DFT results

Within a calculation of effective masses (r2SCAN on HSE06+D3's structure, without spin-orbit coupling), Zn2P2Se6 (space group R-3, rhombohedral) (remark: or more) is found to have an effective hole mass mh* along the direction of largest mass of 50 m_0.
Within r²SCAN, BaC4O4 (space group I4/mcm) is found to have a r2SCAN electronic dielectric constant of 3.12.
Within r²SCAN, CaMg2Rh (space group Cmcm, orthorhombic) is found to have a solar absorptance of a flat surface of 33 %, a negative of the ratio of the real to the imaginary part of the permittivity at 633 nm of 0.68, a reflectivity at 633 nm of 62 %, a visible light transmittance of a film 10 nm thick of 34 %, a reflectance contrast between polarisations at 633 nm of 21 points and a ratio of the second-largest to the largest principal plasma energy of 0.85.
Within r2SCAN+rVV10, NaLiBeI4 (space group I-4, tetragonal) is found to have a B0 of 11 GPa.
Within r²SCAN, Pd3Ga (space group I4/mcm, tetragonal) is found to have a net magnetization of 0.00 μB per atom.
LiBr2 (space group I4/mmm, tetragonal) was studied in r2SCAN+rVV10, where its E_f equals -1.07 eV/atom.
Within r²SCAN, RbCu2VS4 (space group Ama2, orthorhombic) is found to have an E_f of -0.99 eV/atom.
Within r2SCAN+rVV10, CaN2 (space group I4/mmm) is found to have a spin polarization P of the electric current (P < 0 for minority spin) of 0.0 %, an RMS Fermi velocity vF,rms of 2.70 10⁵ m/s, a minimum plasma frequency over all directions of 0.88 eV, a ρλ of 94.5 10⁻¹⁶ Ω m², a best-axis resistivity scaling figure of merit ρ0 × λ of 57.5 10⁻¹⁶ Ω m² and a ρ × λ (worst-case axis) of 139.4 10⁻¹⁶ Ω m².
Within GGA-PBEsol, LiBaAl3 (space group I4mm, tetragonal) is found to have a net magnetization of 0.00 μB per atom.
Within r2SCAN, of the electrons alone, at long wavelengths, NaSnP (space group P63mc, hexagonal) is found to have a refractive index anisotropy (Δn) of 0.714 and a refraction index of 2.983.
Within r2SCAN with independent particles and HSE06's gap, BrF3 (space group Cmc21, orthorhombic) is found to have an IPA optical dielectric constant of 2.92, an Abbe number of 30.3, a spread of the absorption onset energy E_onset between polarisations of 0.10 eV and an optical absorption coefficient α at 589 nm of 0.00 per μm.
Mo2Sb3BO12 (space group C2/c, monoclinic) was studied in r²SCAN, where its calculated Kane energy parameter of the lowest vertical band-to-band transition equals 0.10 eV.
alpha-PtO2 (space group P-3m1) was studied in r2SCAN, of the electrons alone, at long wavelengths, where its refractive index anisotropy (Δn) equals 1.227 and its refraction index equals 2.821.
In the lab, K2PtBr6 (Fm-3m) shows a formation enthalpy of -1040 kJ/mol (single crystal, 298 K). K2PtBr6 (space group I4/m, tetragonal) was studied in r2SCAN+rVV10, where its E_f equals -1.15 eV/atom.
LiY3SiSe7 (space group P63, hexagonal) was studied in r2SCAN+rVV10, where its net magnetization equals 0.00 μB per atom.
Measurements on Ga2O3 (β, C2/m) find a smallest direct gap of 4.9 eV (ARPES). Within HSE, Ga2O3 (space group Cc) is found to have a calculated smallest direct band-gap energy Eg,dir of 4.48 eV.